DFT results

Task: estimate the TM result for RuCo2PtRh2Al6 (Pmm2) (remark: doubtful: it includes the strain energy of another functional's geometry).
Answer: formation energy per atom -0.84 eV/atom

Task: estimate the GAM result for Li4SnSiS6 (Cm).
Answer: hole conductivity effective mass (directional harmonic mean) 1.260 m₀

Task: estimate the HSE06+D3(BJ) result for HgInBr4 (P-1).
Answer: conduction-band effective mass 0.82 m₀

Experimentally, AgGaS2 (phase not stated) has a band gap of 2.7 eV (direct).
Q: What does HSE06 give for trigonal silver gallium disulfide (P3m1, #156)?
A: The calculated band gap is 1.83 eV.